Calculated properties

When CoNi3Si8 [Pmmm] (at 15 GPa) is calculated with PBEsol, the lattice constant a is 3.702 Å, the lattice constant b is 5.195 Å, the lattice constant c is 7.408 Å, the density is 5.358 g/cm³, the mean distance to the nearest neighbour is 2.248 Å and the shortest distance from Co to its first shell of neighbours is 2.239 Å.